cubic nickel monoaluminide (Pm-3m), S_Al defect | r2SCAN (remark: not checked against measurements) | formation energy relative to the most stable S site in the extreme Ni-rich limit, where a native defect has zero formation energy 0.00 eV | formation energy relative to the most stable S site in the extreme Al-rich limit, where a native defect has zero formation energy 0.88 eV | ΔEf relative to the most stable S site (midpoint chemical potentials) 0.00 eV